{"formula": "W on Zn's site with added H near the interface of amorphous Al2O3 on amorphous InGaZn4O7", "case": "2.7 Å into the amorphous InGaZn4O7 from interface 1", "xc": "TASK", "remark": "one site in one model; shallow levels aren't counted; includes a wider rearrangement of the stack", "stable charge state q for any EF in the a-InGaZn4O7 gap [e]": 5}
{"formula": "W_Zn + H near the interface of amorphous HfO2 on amorphous InGaZn4O7", "case": "2.7 Å into the amorphous InGaZn4O7 from interface 1", "xc": "r2SCAN", "remark": "one site in one model; shallow levels aren't counted; includes a wider rearrangement of the stack; its depth differs with its charge", "stable charge state q for any EF in the a-InGaZn4O7 gap [e]": 5}